Simulation summary

CoSi2 (space group Fm-3m, no. 225), fluorite-type structure, in tension along [210], other stresses relaxed
functional: DFT-r2SCAN
remark: past the first instability in r2SCAN
distance between the Si-Si neighbours that the load stretches most (at 12.5% tensile strain): 3.020 Å
distance between the Si-Si neighbours that the load stretches most (at 15% tensile strain): 3.093 Å
distance between the Si-Si neighbours that the load stretches most (at 17.5% tensile strain): 3.168 Å
distance between the Si-Si neighbours that the load stretches most (at 20% tensile strain): 3.235 Å
distance between the Si-Si neighbours that the load stretches most (at 22.5% tensile strain): 3.300 Å
distance between the Si-Si neighbours that the load stretches most (at 25% tensile strain): 3.365 Å

Si (space group Fd-3m, no. 227), ordered C-for-Si substitution (1 per 16 Si sites), neutral Si15C cell of symmetry F-43m, in shear on (111) along [11-2], other stresses relaxed
functional: DFT-r2SCAN
distance between the Si-Si neighbours that the load stretches most (at 0% shear strain): 2.383 Å
distance between the Si-Si neighbours that the load stretches most (at 1.4% shear strain): 2.386 Å
distance between the Si-Si neighbours that the load stretches most (at 3.5% shear strain): 2.391 Å
distance between the Si-Si neighbours that the load stretches most (at 7% shear strain): 2.401 Å
distance between the Si-Si neighbours that the load stretches most (at 10.5% shear strain): 2.414 Å
distance between the Si-Si neighbours that the load stretches most (at 14% shear strain): 2.429 Å

WSi2 (space group I4/mmm, no. 139), C11b structure, in uniaxial strain normal to (110), lateral lattice held
functional: DFT-r2SCAN
remark: past the first instability in r2SCAN
distance between the Si-Si neighbours that the load stretches most (at 12% tensile strain): 2.873 Å
distance between the Si-Si neighbours that the load stretches most (at 15% tensile strain): 2.934 Å
distance between the Si-Si neighbours that the load stretches most (at 18% tensile strain): 2.995 Å
distance between the Si-Si neighbours that the load stretches most (at 21% tensile strain): 3.055 Å
distance between the Si-Si neighbours that the load stretches most (at 24% tensile strain): 3.116 Å
distance between the Si-Si neighbours that the load stretches most (at 27% tensile strain): 3.177 Å

MoSi2 (space group I4/mmm, no. 139), C11b structure, in biaxial tension in (001), equal strains in the plane, free along its normal
functional: DFT-r2SCAN
distance between the Si-Si neighbours that the load stretches most (at 10% biaxial strain): 2.819 Å
distance between the Si-Si neighbours that the load stretches most (at 12% biaxial strain): 2.859 Å
distance between the Si-Si neighbours that the load stretches most (at 14% biaxial strain): 2.899 Å
distance between the Si-Si neighbours that the load stretches most (at 16% biaxial strain): 2.939 Å
distance between the Si-Si neighbours that the load stretches most (at 18% biaxial strain): 2.978 Å